HSE06 predicts that interstitial Cu in rhombohedral BaTiO3 (R3m) has a distance from the Cu atom to its nearest neighbour, O (charge +3) of 1.82 Å, a distance from the Cu atom to its nearest neighbour, O (charge +2) of 1.92 Å and a distance from the Cu atom to its nearest neighbour, O (charge +1) of 2.01 Å.
r2SCAN+rVV10//rev-vdW-DF2 gives the reaction SiHOC(CH3)(CHC(CH3)(O))* → acac* + SiH* on Ru(10-15) (acac: acetylacetonate) (remark: not checked against measurements; a bond is so stretched that an adsorbate may be little more than its pieces) a reaction energy (each species adsorbed separately) of -0.54 eV.
HSE06 on r2SCAN+rVV10 geometries predicts that Sn-doped orthorhombic Pbcn Hf0.5Zr0.5O2 with 18.8% of cation sites doped (zero stress, one Hf13Zr13Sn6O64 special quasirandom structure (SQS)) (remark: not checked against measurements) has a highest filled level relative to the polar Pca21 phase's (aligned at the anions) of -0.36 eV and a lowest empty level relative to the polar Pca21 phase's (aligned at the anions) of 0.16 eV.
LDA gives wurtzite ZnO with Cd on 25% of the cation sites (stress-free, one quasi-random Zn36Cd12O48 cell, single domain) (remark: not checked against measurements; the gap is narrow, which makes responses unsure) a piezoelectric constant e33 of 1.44 C/m², a piezoelectric constant e31 of -0.70 C/m², a piezoelectric constant e15 of -0.56 C/m² and a piezoelectric constant e31,f of a clamped film of -1.55 C/m².
rev-vdW-DF2 gives the reaction NH* → H* + N* on Ru/Si-terminated CsCl-type RuSi(110) (remark: not checked against measurements) a reaction energy (each species adsorbed separately) of 0.61 eV.
r2SCAN+rVV10//rev-vdW-DF2 predicts that an adlayer of Cp on Al-terminated γ-TiAl(110) (periodic surface cell of 1.83 square nanometres) (remark: not checked against measurements; the slab's lower magnetic state isn't used) has a mean formation energy per adsorbate (0.5 per nm², against CH4(g) and H2(g)) of 6.05 eV, a mean formation energy per adsorbate (1.1 per nm², against CH4(g) and H2(g)) of 6.05 eV, a mean formation energy per adsorbate (1.6 per nm², against CH4(g) and H2(g)) of 6.05 eV, a mean formation energy per adsorbate (2.2 per nm², against CH4(g) and H2(g)) of 6.05 eV, a mean formation energy per adsorbate (2.7 per nm², against CH4(g) and H2(g)) of 6.21 eV and a mean formation energy per adsorbate (3.3 per nm², against CH4(g) and H2(g)) of 6.28 eV.
HSE06 (partly with r2SCAN force constants) + T-matrix and Boltzmann transport predicts that Ge incorporated on the Al sublattice (Ge_Al) in 2H-AlN (net charge +1 per defect, number density 1 x 10^20/cm^3, scattering by free charge carriers excluded) (remark: the same calculation in r2SCAN missed its lab check on dopants that give free carriers; the defect's scattering is probably a little low) has a mean phonon-defect scattering rate (2 THz) of 0.40 ns⁻¹, a mean phonon-defect scattering rate (3 THz) of 2.5 ns⁻¹, a mean phonon-defect scattering rate (4 THz) of 11 ns⁻¹, a mean phonon-defect scattering rate (6 THz) of 130 ns⁻¹, a mean phonon-defect scattering rate (8 THz) of 64 ns⁻¹ and a mean phonon-defect scattering rate (12 THz) of 48 ns⁻¹.
r2SCAN+rVV10 predicts that a short-circuited SrVO3/PbTiO3/SrVO3 (001) capacitor with a tetragonal P4mm film and SrO-terminated electrodes (17 cation planes thick, ending in TiO2, cubic perovskite SrVO3 strained to fit the film, abrupt single-domain model, at the interface that the polarization points away from) (remark: not checked against measurements) has an areal density of contacts from the film's Ti to the electrode's O of 6.6 per nm², a shortest length of contacts from the film's Ti to the electrode's O of 2.25 Å, a mean length of contacts from the film's Ti to the electrode's O of 2.25 Å, an areal density of contacts from the film's O to the electrode's Sr of 26.6 per nm², a shortest length of contacts from the film's O to the electrode's Sr of 2.59 Å and a mean length of contacts from the film's O to the electrode's Sr of 2.59 Å.
r2SCAN predicts that an O atom (bonded to 2 In and 1 Ga; 2.54 Å from the defect) at interstitial H (charge +1; as a hydroxyl; nearest metals In at 2.6 Å, In at 2.7 Å, Ga at 2.8 Å, In at 2.8 Å and Ga at 2.9 Å) in amorphous indium gallium oxide with an atomic In:Ga ratio of 1:1 (remark: such values missed their lab check; a learned potential made the glass) has a quadrupole coupling C_Q of ¹⁷O of 3.87 MHz and a field-gradient asymmetry η of 0.10.
ωB97X-D3(BJ) gives gaseous Si(OtBu)2 (name: bis(tert-butoxo)silicon) a zero-point energy of 6.925 eV.
r2SCAN+rVV10 gives monolayer MoS2 with 11.5 × 10¹⁴ cm⁻² of its sulfur atoms replaced by chlorine (in-plane supercell area: 1.40 nm2) a shift of the vacuum level from the unmodified surface (against the potential deep in the slab) of -1.21 eV.
r2SCAN gives a freestanding 0.79-nm-diameter nanowire oriented along the [0001] direction of hexagonal Pd2Si (P-62m, #189) (12-atom Pd8Si4 repeat unit) (remark: this method missed its lab check on elements' work functions) a work function of 4.57 eV.
r2SCAN gives a Ga atom (bonded to 4 O; 2.91 Å from the defect) at interstitial H (charge +1; as a hydroxyl; nearest metals In at 2.5 Å, Zn at 2.5 Å, Zn at 2.5 Å, Ga at 2.9 Å and In at 3.2 Å) in a-InGaZnO (In:Ga:Zn = 1:1:2) (remark: such values missed their lab check; a learned potential made the glass) a quadrupole coupling C_Q of ⁷¹Ga of -13.0 MHz and a field-gradient asymmetry η of 0.04.
scalar-relativistic ωB97M-V predicts that an isolated neutral In–Sn atom pair (collision treated classically, repulsive wall only, lowest state found, as a function of relative translational energy) (remark: not checked against measurements) has a momentum-transfer cross section (at 100 eV) of 5.45 Å², a momentum-transfer cross section (at 300 eV) of 3.59 Å², a momentum-transfer cross section (at 1000 eV) of 2.02 Å² and a momentum-transfer cross section (at 3000 eV) of 1.10 Å².
rev-vdW-DF2 predicts that CH3NCNCH3/Si-terminated CoSi2(111) with an Cl precoverage of 5.4 nm⁻² (periodic surface cell of 1.12 square nanometres) (remark: the surface itself rearranges; the layer has a lower arrangement that the search missed) has a shortest bond from adsorbate N to surface Si of 1.80 Å, a shortest bond from adsorbate C to surface Co of 1.95 Å, a shortest bond from adsorbate C to surface Si of 2.33 Å and a longest C-N bond length within the adsorbate of 1.47 Å.
r2SCAN-D4/SMD//B3LYP-D4 predicts that Ge–H bond cleavage by F⁻ in the germanium cluster model Ge(GeH3)3–H in aqueous solution (direct reaction in 1 M etchant without forming an adduct, 3 extra explicit solvent waters) (remark: this method missed its lab check) has a Gibbs energy of the reactant complex relative to the separated reactants (25 °C) of 32.8 kJ/mol, a Gibbs energy of the transition state relative to the separated reactants (Ge-F forms, Ge-H breaks and H transfer, 25 °C) of 157.9 kJ/mol and a Gibbs energy of the product complex relative to the separated reactants (25 °C) of 66.7 kJ/mol.
DD-PBE0 predicts that an O vacancy in amorphous Ga-Zn oxide (Ga:Zn = 5:1) (174-atom sample no. 8) (remark: a learned potential made the glass; not checked against measurements) has a transition level below conduction band (+2/0, between each charge's most stable site) of 0.73 eV.
B2GP-PLYP-D3(BJ)//ωB97X-D3(BJ) predicts that the reaction Cr(PF3)2(g) + e⁻ → Cr(PF3)⁺(g) + PF3⁻(g) + e⁻ (remark: not checked against measurements; spin-contaminated) has a thermochemical threshold energy at 0 K of 6.52 eV.
HSE06 gives interstitial Si (Si_i) in quartz (SiO2) (P3221, #154) (charge +3, spin 1/2, about C1 symmetry, nucleus: O with 2 Si at 1.60 to 1.64 Å, 3.02 Å from the atom with the most spin) (remark: this charge is never the stable one) a net p spin on the atom (in its PAW sphere) of 0.018 electrons.
CCSD(T)//ωB97X-D3(BJ) gives the gas-phase electron-impact dissociative ionization CHF2CHF2 + e⁻ → H⁺ + CHF2CF2 + 2e⁻ (parent molecule: 1,1,2,2-tetrafluoroethane) a thermochemical threshold energy at 0 K of 18.02 eV.
r2SCAN predicts that a Ga atom (bonded to 4 O; 3.91 Å from the defect) at interstitial H (charge +1; as a hydroxyl; nearest metals In at 2.6 Å, In at 2.6 Å, Ga at 2.8 Å, Zn at 3.1 Å and In at 3.1 Å) in reduced-density amorphous InGaZnO4 (ρ = 5.53 g cm⁻³) (remark: such values missed their lab check; a learned potential made the glass; includes a lasting rearrangement of the glass) has a quadrupole coupling C_Q of ⁷¹Ga of -14.3 MHz and a field-gradient asymmetry η of 0.60.
r2SCAN gives an In atom (bonded to 5 O and 1 H; to 5 O without the defect; 2.44 Å from the defect) at interstitial H (charge -1; as H on metal; nearest metals In at 1.9 Å, In at 1.9 Å, In at 2.4 Å, Zn at 2.7 Å and In at 3.0 Å) in a-InGaZnO (In:Ga:Zn = 10:1:1) (remark: such values missed their lab check, which had only other elements; a learned potential made the glass; usually not the lowest form at this charge) a quadrupole coupling C_Q of ¹¹⁵In of 232 MHz and a field-gradient asymmetry η of 0.47.
transition-state theory on optB88-vdW//r2SCAN+rVV10 predicts that tetrakis(dimethylamido)hafnium adsorbed on a full inhibitor layer of hexamethyldisilazane (bound by SiMe3(NHSiMe3) + H* → SiC3H9* + SiC3H11N; 2.5 per nm²), less one molecule per cell, on amorphous HfO2 with 6.7 OH/nm² (A = 1.19 nm², P = 10 Pa) (remark: not checked against measurements; one patch of a glass that a learned potential made; with estimated vibrations) has a log10 of the equilibrium fractional coverage by the intact molecule, ignoring reactions (250 °C) of -3.3.
a collision-limit estimate on ωB97M(2)//PBE0-D3(BJ) predicts that the gas-phase reaction Ir(thd)(CO)2 → Ir(thd)(CO) + CO (thd: 2,2,6,6-tetramethyl-3,5-heptanedionato) (remark: not checked against measurements) has a log10 of an upper bound on the high-pressure rate constant in s⁻¹ (200 °C) of -13.7, a log10 of an upper bound on the high-pressure rate constant in s⁻¹ (300 °C) of -8.1 and a log10 of an upper bound on the high-pressure rate constant in s⁻¹ (400 °C) of -4.1.